First-principles data

PrOI (P4/nmm) | r2SCAN+rVV10 shifted to the HSE06 gap | static index of refraction (electronic only): 2.13 | optical permittivity ε_opt: 4.52 | index of refraction n for 589 nm light: 2.19 | birefringence Δn at long wavelengths: 0.101 | birefringence value (Δn) at λ = 589 nm: 0.111 | Abbe's number: 26
EuNpO3 (Pnma) | r2SCAN shifted to the HSE06 gap | na(589 nm): 2.89 | RI at 589 nm (along b): 2.83 | refractive index nc at 589 nm: 2.72
YMnO4 (I4_1/amd) | r2SCAN+U | minimum Mn–O interatomic distance: 1.69 Å | minimum Y–O interatomic distance: 2.31 Å
TaCuZn2 (P4mm) | r2SCAN | ⟨ε2^inter⟩ (800–2500 nm): 31
AgHg(CO3)2 (C2/c) | r2SCAN | calculated bandgap energy: 0.3 eV
Li2WO4-IV (C2/c) | r2SCAN | electron occupation of the 5d subshell per tungsten atom: 3.1 | band center ε_5d − E_VBM of occupied W states: -3.90 eV | electron occupation of the 2p subshell per oxygen atom: 5.0 | band center ε_2p − E_VBM of occupied O states: -2.05 eV
ScMgGe2 (P4/mmm) | r2SCAN | ħω_p (intraband, unscreened): 7.10 eV | unscreened plasma energy (minimum over polarisation directions): 5.75 eV | lowest plasmon energy ħω_pl: 15.56 eV | plasmonic quality factor −ε1/ε2 at 633 nm: 0.66 | solar absorptivity of the opaque material: 29 % | VLT (10 nm film): 26 %
KBa2IrO4 (I4/mmm) | r2SCAN | volume per atom: 18 Å³ per atom